First-principles data

GaAs: GaAs with 1 Te added and 3 As removed, in charge state −1, structure af545b
functional: our DFT code (PBEsol)
total energy change from the initial state: -1.11 eV

TiHf2O3 [P-62m]
functional: r2SCAN
calculated band-gap energy: 0.00 eV

rhombohedral Ir3Te8
functional: r2SCAN
theoretical density: 9.66 g/cm3
E_hull (compound itself excluded from the hull): 26 meV/atom
cohesive energy per atom: 3.88 eV atom⁻¹
electronic DOS g(EF): 0.29 per eV per atom

PtZrGe [F-43m]
functional: HSE06
calculated minimum direct energy gap: 2.47 eV

Ga-doped Ge (10^19.75 cm⁻³) grown at 900 °C
functional: HSE (25% exact exchange in Si, 33% in Ge) defect energies in mass action
remark: in holes, at the solubility limit
log10 of the doping limit per cubic centimeter: 20.72

Ru2CaSi2 [I4/mmm]
functional: r2SCAN+rVV10
total magnetic moment per atom: 0.00 μB per atom

Pd4CdTb8Ba3O20 [I4]
functional: r2SCAN
average volume per atom: 13.9 Å^3/atom

GaSb:Be ([Be] = 10^18.83 cm⁻³, growth temperature 700 °C, anion share 0.6)
functional: VASP (PBEsol with hybrid band edges)
log10 of the hole concentration in cm⁻³: 18.88
acceptor level measured from the valence-band edge: 0.0101 eV
log₁₀ of the charge carried by compensating defects in e per cm³: 15.59
supersaturation in energy terms: -0.464 eV